Simulation summary

Q: What does DFT (PBEsol) give for the point defect Ni(Cr) in LiMgPdSn-type CrFeCoGa (1 of 8 replaced)?
A: The substitution energy E_sub is 0.18 eV.

Q: What does HSE06 hybrid DFT give for monoclinic La2Fe2P2N(110) surface [C2/m] (6.9 Å thick layer) (remark: doubtful: it includes the strain energy of another functional's geometry)?
A: The surface energy σ is 1.18 J/m^2.

Q: What does MACE-MPA-0 (machine-learned potential) give for rhombohedral La8Ir3 [R-3]?
A: The formation energy per atom is -0.47 eV per atom.

Q: What does DFT (PBEsol) give for Sc substituting for In in PdIn [Pm-3m] (1 in 16)?
A: The electronic density of states near the Fermi level (within about 0.4 eV) is 0.377 states/eV per atom.

Task: estimate the r2SCAN meta-GGA result for the point defect K(Sr) in tetragonal Sr2Pd4In3Ga [P-4m2] (1 of 8 replaced).
Answer: substitution energy E_sub 1.49 eV

Q: What does DFT (PBEsol) give for the point defect Ta(Nb) in cubic TiNbV4 [F-43m] (1 of 4 replaced)?
A: The substitution energy E_sub is -0.15 eV.

Task: estimate the optB88-vdW result for Zn substituting for Al (next to 3 Cu and 3 Pt) in Pt2NiCuAl6 [P3m1] (1 in 24).
Answer: electronic density of states near the Fermi level (within about 0.4 eV) 0.209 states/eV per atom

Task: estimate the PBEsol+DMFT result for the (110) surface of Ru2Co3 [Immm] (8.4 Å film).
Answer: largest persistent d-electron local moment in the paramagnet 1.011 Bohr magnetons, largest instantaneous d-shell magnetic moment 1.703 Bohr magnetons and ratio of the quasiparticle effective mass to the band mass 2.158

Task: estimate the HISS result for orthorhombic Ca2BN2F(001) surface [Pnma] (5.0 Å thick layer).
Answer: electron affinity χ 1.98 eV

Task: estimate the BEEF-vdW result for the point defect As(Se) in tetragonal ordered BeSe0.25Te0.75 [P-4m2] (1 of 8 replaced).
Answer: substitution energy E_sub 1.91 eV

Q: What does DFT (PBEsol) give for a (100) slab of ScNiSn (≈10 Å thick, Sn → Ge substitution at the outermost Sn sites)?
A: The work function φ is 4.34 eV.

Q: What does rev-vdW-DF2 give for monoclinic Ba2CaPt7B2 [C2/m]?
A: The electronic density of states near the Fermi level (within about 0.4 eV) is 0.242 states/eV per atom.

Q: What does DFT (PBEsol) give for the point defect Sb(Sn) (5-fold site) in orthorhombic Ba2Pd4Sn3Bi [C222] (1 of 9 replaced)?
A: The a is 6.725 Å, the unit-cell parameter b is 6.715 Å, the cell length c is 10.74 Å, the mean dopant–neighbour distance over the 5 closest atoms is 2.655 Å and the change in cell volume per atom is -0.153 %.

Q: What does sX-LDA give for trigonal SrGa2Si2(11-20) surface [P-3m1] (8.4 Å thick layer) (remark: doubtful: the gap is so narrow that the bands may be crossed or inverted)?
A: The calculated lowest direct bandgap is 0.325 eV.

Task: estimate the DFT (PBEsol) result for a (100) slab of Sr2ZnPAs (film thickness ~14 Å, plane indexed on the ordered lattice, Bi replacing the outermost P atoms).
Answer: work function φ 3.38 eV

Task: estimate the DFT (PBEsol) result for orthorhombic Au8AgIn2 [Immm].
Answer: volume per atom 18.4 Å3/atom

Q: What does DFT (PBEsol) give for tetragonal AgZn2GaO4(100) surface [I-42m] (12.0 Å thick layer)?
A: The electron affinity χ is 6.32 eV.

Task: estimate the r2SCAN meta-GGA result for the point defect Va(Ru)[0] in glaserite-type Rb3NaRu2O8 (42-atom supercell).
Answer: net spin magnetic moment per cell 16 Bohr magnetons

Task: estimate the HSE03 result for tetragonal Ti2Pd2GaBi [I-42d].
Answer: calculated VBM–CBM gap 0.56 eV

Q: What does r2SCAN+D3(BJ)-ATM+SOC give for the point defect N(Te) in rock-salt GaTe [Fm-3m] (1 of 16 replaced) (remark: doubtful: it includes the strain energy of another functional's geometry)?
A: The substitution energy E_sub is 1.64 eV.

Task: estimate the AM05 result for a neutral Cd vacancy (next to 4 Se) in Mg2Cd4S3Se3 [P3m1] (48-atom cell, from the pure elements) (remark: doubtful: it includes the strain energy of another functional's geometry).
Answer: E_f 3.51 eV

Task: estimate the PET-MAD-S 1.6 (machine-learned potential) result for monoclinic Li3Ba2NbN4 [C2/c].
Answer: volume per atom 15.2 Å3/atom

Q: What does r2SCAN meta-GGA give for Sc substituting for Ti in L12 TiPd3 [Pm-3m] (11.1% Sc)?
A: The a is 3.901 Å, the mean dopant–neighbour distance over the 12 closest atoms is 2.795 Å and the change in cell volume per atom is 0.584 %.

Task: estimate the MACE-MPA-0+D3(BJ) (machine-learned potential) result for the point defect Sn(S)[0] (site 1 of 5) in trigonal Mo3SnS5Se3 [P3m1] (relative to the pure elements, supercell of 36 atoms).
Answer: E_f 2.39 eV